Computed values

[DFT (r2SCAN)] Ti5Al2CN2 [R-3m]: D_calc = 4.38 g/cm3, signed distance to the hull of all other phases (positive above) = 21 meV per atom, crystal binding energy relative to isolated atoms = 6.00 eV/atom, N(EF) = 0.43 per eV per atom
[DFT (r2SCAN)] Ce3Ta2N6 [No. 139], neutral N-site vacancy: net magnetic moment of the vacancy supercell relative to the pristine supercell = -0.35 μB
[r2SCAN+rVV10] Sc6O [No. 162], (11-21) facet: work function = 3.4 eV
[hybrid DFT (HSE06)] Sr3Ta4O12F2 [No. 166]: net magnetization = 0.0 Bohr magnetons per atom
[the study of a defect in DD-RSH-CAM (with r2SCAN's lattice and size correction)] Ag2In2SiS6 [Cc], interstitial Cd: depth of the defect donor level below the conduction band edge (DD-RSH-CAM functional) = 0.61 eV, distance of the deepest charge transition level from the closer band edge, calculated with DD-RSH-CAM = 0.61 eV
[RPA, on RPBE's structures] neodymium monotelluride [No. 225], (100) facet, sites: 1: RPA adsorption energy of H = 0.05 eV
[r2SCAN+U] Nd8MnGa7O24 [No. 2]: atomic volume = 12 A^3/atom
[the study of doping limits (r2SCAN+rVV10, against HSE06's band edges)] chalcopyrite BeSnAs2 [I-42d]: n-type doping limit below the conduction band minimum = 0.12 eV, p-type doping limit above the VBM = -0.40 eV, larger of the doping-limit offsets EC − E_lim(n) and E_lim(p) − EV = 0.12 eV
[DD-RSH-CAM, as a correction to r2SCAN+rVV10] ZnBeSi2N4 [No. 7], (010) facet: E_vac − E_CBM (DD-RSH-CAM) = 0.88 eV, DD-RSH-CAM ionization potential of the most stable surface = 7.74 eV
[r2SCAN+rVV10] BaMnAsF [No. 129]: G = 34 GPa, modulus of elasticity = 84 GPa
[DD-RSH-CAM with spin-orbit coupling] CdSb2S4 [No. 12]: calculated E_gap = 2.1 eV
[DFT (r2SCAN)] Nb2NiSi2 [No. 12], (311) facet, spin-unpolarized: surface energy per unit area = 2.5 J m⁻²
[DFT (r2SCAN)] HeLa16 [No. 156], spin-unpolarized: atomic volume = 36 A^3/atom
[DFT (r2SCAN)] YWN2 [No. 62]: bulk elastic modulus = 242 GPa
[DFT (r2SCAN)] Fe31Pd32Cu [No. 139]: calculated E_gap = 0.0 eV
[RPBE] inverse perovskite Ti3AlN, (100) facet: DFT (RPBE) adsorption energy for O* = -3.062 eV
[DFT (r2SCAN)] Pd3Se2 [No. 155]: E_f = -0.3 eV/atom
[DFT (r2SCAN)] In15SnO24 [R-3]: E_f = -1.8 eV/atom
[a hydrogen-like model (on r2SCAN+rVV10's band mass)] ordered Mg0.25Hg0.75Te [No. 215], interstitial Hg (remark: a hydrogen-like estimate): depth of the defect donor level below the conduction band edge (DD-RSH-CAM functional) = 0.00 eV, distance of the deepest charge transition level from the closer band edge, calculated with DD-RSH-CAM = 0.01 eV
[r2SCAN+U] Ni2CoV3(PO4)6 [No. 146]: G = 58 GPa, modulus of elasticity = 154 GPa
[DFT (r2SCAN)] HfZr2Ir3 [Immm], (001) surface: surface energy per unit area = 1.6 J m⁻²
[DFT (r2SCAN)] BiMgO3 [No. 146]: bulk elastic modulus = 123 GPa
[HSE06 with spin-orbit coupling] Cs2Sn2ICl5 [Amm2]: spin splitting at the bottom of the conduction band with the HSE06 hybrid functional = 78 meV, linear spin-splitting coefficient at the conduction band minimum (HSE06) = 1.58 eV Å, HSE06 Rashba fraction of the CBM spin texture = 13 %, proportion of conduction band edge spin polarization along one axis, HSE06 hybrid functional = 84 %, HSE06-calculated overall uniaxial share of spin polarisation at the conduction band edge = 71 %, valence-band-edge valley splitting calculated with HSE06 = 0.000 meV
[DFT (r2SCAN)] Zr2N [No. 224], spin-unpolarized: atomic volume = 19 A^3/atom
[r2SCAN+rVV10] Y4Ga2O [No. 139], (001) facet: surface energy per unit area = 1.1 J m⁻²
[DFT (PBEsol)] Sc2SiTe [No. 166]: atomic volume = 22 A^3/atom
[r2SCANh] La24Ga7TiO48 [Cm] (remark: the magnetic order is undecided): maximum local magnetic moment = 0.56 μB, μ0M = 0.01 T
[r2SCAN, from the Fermi surface] VCuAl2 [No. 123]: mean free-carrier plasma frequency ωpl = 3.41 eV
[DFT (r2SCAN)] HfAsSe [Immm]: E_f = -1.2 eV/atom
[r2SCAN+rVV10] CaAsS3 [No. 14]: E_f = -1.0 eV/atom
[hybrid DFT (HSE06)] pyrite-type PtP2 [Pa-3]: calculated lowest direct bandgap = 2.12 eV, calculated band gap with SOC = 1.68 eV
[hybrid DFT (HSE06)] CuHg2GaSe4 [No. 121]: calculated lowest direct bandgap = 0.48 eV